Calculated properties

Crystal  Symmetry  System  Theory  Field gradient Vzz at Te [10²¹ V/m²]  Asymmetry η of the gradient at Te
Er3GaTe2  Immm  element: Te  r²SCAN+rVV10  -5.44  0.42